{"compound": "cadmium zinc sulfide CdZnS2", "space_group": "P3m1", "system": "ε_biax = +1% in the (0001) plane", "method": "PBEsol", "average volume per atom [A^3/atom]": 22.2}
{"compound": "hafnium chromium nitride Hf2CrN", "space_group": "R-3m", "method": "r2SCAN", "lowest zone-center optical phonon frequency (negative if imaginary) [cm-1]": 92.55}